We ran rev-vdW-DF2 on HCHO on Al-terminated θ-CuAl2(001) (remark: this method missed its lab check on binding energies) and found that its Gibbs adsorption energy within the harmonic approximation at 200 °C and 10 Pa is -1.20 eV, its Gibbs adsorption energy within the harmonic approximation at 300 °C and 10 Pa is -0.93 eV and its Gibbs adsorption energy within the harmonic approximation at 400 °C and 10 Pa is -0.67 eV.
When an isolated Y⁰–Sb⁰ atom pair (lowest-energy state found, classical scattering from the repulsive branch, as a function of c.m. collision energy) is calculated with scalar-relativistic LDA (remark: not checked against measurements), the transport cross section at 100 eV is 5.46 Å², the transport cross section at 300 eV is 3.37 Å², the transport cross section at 1000 eV is 1.86 Å² and the transport cross section at 3000 eV is 0.989 Å².
When an N atom (bonded to N and C, and to 2 Ru of the surface) of intact adsorbed benzotriazole on uncovered (0001) face of ruthenium (coverage = 0.99/nm2) is calculated with PBEsol ΔSCF on r²SCAN+rVV10 geometries (remark: its lab check passed, but had no case like this), the BE(N 1s) relative to the Fermi edge with single-line experimental calibration is 399.07 eV.
We ran rev-vdW-DF2 on r²SCAN+rVV10 geometries on one N2 molecule in Si2N2O with an amorphous structure (remark: not checked against measurements; a learned potential made the glass; for the intact gas, which may also react with the glass) and found that its activation energy for permeation, from the gas phase to the top of the easiest path through the glass (median of 5 cells) is 4.25 eV and its activation energy for diffusion, from the most stable site to the top of the easiest path through the glass (median of 5 cells) is 3.60 eV.
We ran rev-vdW-DF2 on Sb-for-N substitution in a suspended h-BN monolayer and found that its most stable charge state for EF at midgap is 0.00 e.
When a Si interstitial (Si_i) in 4H-SiC (polytype 4H, total charge Q = +2) is calculated with r2SCAN meta-GGA (remark: such values missed their lab check), the C 1s binding-energy shift from the defect-free crystal in the initial-state approximation (average of 3 atoms 1.9 Å from the defect center) is 2.25 eV, the C 1s binding-energy shift from the defect-free crystal in the initial-state approximation (average of 3 atoms 2.7 Å from the defect center) is 0.84 eV and the C 1s binding-energy shift from the defect-free crystal in the initial-state approximation (average of 3 atoms 3.6 Å from the defect center) is 0.96 eV.
When the gas-phase reaction Al(NMe2)3 + NH3 → Al(NH2)(NMe2)2 + HNMe2 is calculated with PBE0-D3(BJ) (remark: not checked against measurements; the saddle lies below the separated products; the reactants first form a complex; the barrier from the reactants' complex may be much higher), the single-step enthalpy barrier at 298 K from separated reactants is -38.0 kJ mol⁻¹ and the entropy of activation at 298 K and 1 bar (elementary step, from separated reactants) is -140 J/(mol K).
When In in place of one Si atom 1.9 Å below the Si-terminated PtSi(011) surface (axes b < a < c) is calculated with rev-vdW-DF2 (remark: this method missed its lab check on pure metals), the reaction energy of In-for-Si substitution by InH3 gas, with 3/2 H2(g) and solid Si as by-products is -1.22 eV and the solute segregation energy (zero at the corresponding site 5.1 Å deep, negative where this site is more stable) is 0.23 eV.
When tetraisopropoxohafnium adsorbed on a full inhibitor layer of acetylacetone (enol) (bound by Hacac → C5H7O2* + ½ H2; 2.7 per nm²), less one molecule per cell, on clean (111) facet of Cu (in-plane cell area 1.48 nm²) is calculated with rev-vdW-DF2//r²SCAN+rVV10 (remark: not checked against measurements), the energy change on adsorption of the intact molecule (negative if bound) is -0.65 eV.
When the reactant complex (RC) for the ligand-exchange reaction Ga(CH3)3 + Zn(C2H5)2 → Ga(C2H5)(CH3)2 + Zn(C2H5)(CH3) in the gas phase (S = 0) is calculated with r²SCAN-D4//ωB97X-D3(BJ) (remark: not checked against measurements), the enthalpy minus the summed enthalpies of the isolated reactants, all at 298 K is -32.6 kJ mol⁻¹.
We ran ωB97M-V//ωB97X-D3(BJ) on the gas-phase dissociation WO2Me⁺ → W(O)Me⁺ + O (remark: not checked against measurements) and found that its energy change on dissociation at 0 K is 6.17 eV.
When a C–F defect pair (C_O–F_O) in monoclinic HfZrO4 [Pc] (ordered alloy, lowest-energy configuration for each charge state) is calculated with HSE06 hybrid DFT (remark: not checked against measurements), the formation energy relative to the unstrained crystal at -1.5% hydrostatic volume strain, charge -1, Fermi energy at the valence band edge is 147 meV, the formation energy relative to the unstrained crystal at +1.5% hydrostatic volume strain, charge -1, Fermi energy at the valence band edge is -134 meV, the change in defect formation energy at -2% biaxial strain in the (001) plane for charge state -1, with the Fermi level at the VBM is 207 meV, the change in defect formation energy at +2% biaxial strain in the (001) plane for charge state -1, with the Fermi level at the VBM is -171 meV, the formation energy relative to the unstrained crystal at -1% strain under [100] uniaxial stress, charge -1, Fermi energy at the valence band edge is -6 meV and the formation energy relative to the unstrained crystal at +1% strain under [100] uniaxial stress, charge -1, Fermi energy at the valence band edge is 9 meV.